{"formula": "zinc blende SiC", "case": "Ge_C, neutral point defects, number density 1·10²⁰ cm⁻³", "xc": "HSE06 (partly with r²SCAN force constants) + T-matrix and Boltzmann transport", "remark": "the same calculation in r2SCAN missed its lab check; may not be converged in the phonon mesh", "suppression of the phonon thermal conductivity at 300 K [%]": 59, "extra thermal resistivity at T = 300 K [m K/kW]": 2.6}
{"formula": "corundum (Al2O3)", "case": "Rh_Al, neutral defects, 1 × 10²⁰ cm⁻³, directionally averaged", "xc": "r²SCAN + T-matrix and Boltzmann transport", "remark": "this method missed its lab check", "suppression of the phonon thermal conductivity at 300 K [%]": 21, "extra thermal resistivity at T = 300 K [m K/kW]": 6.5}
{"formula": "wurtzite AlN", "sg": "P63mc", "case": "P_N, 1×10²⁰ defects per cm³ in the +1 charge state, 1 unpaired spin each, without phonon-carrier scattering, isotropic average", "xc": "HSE06 (partly with r²SCAN force constants) + T-matrix and Boltzmann transport", "remark": "the same calculation in r2SCAN missed its lab check on dopants that give free carriers; the defect's scattering is probably a little low; leaves out scattering by the defect's spin or reorientation", "suppression of the phonon thermal conductivity at 300 K [%]": 63, "extra thermal resistivity at T = 300 K [m K/kW]": 5.0}
{"formula": "diamond cubic Si", "case": "H_Si, defect charge +1, off-center H resembling an interstitial next to a vacancy, scattering by free carriers excluded, 1e20 defects per cm³", "xc": "r²SCAN + T-matrix and Boltzmann transport", "remark": "this method missed its lab check on dopants that give free carriers; rough, as an atom is too loosely held to be harmonic", "suppression of the phonon thermal conductivity at 300 K [%]": 71, "extra thermal resistivity at T = 300 K [m K/kW]": 15}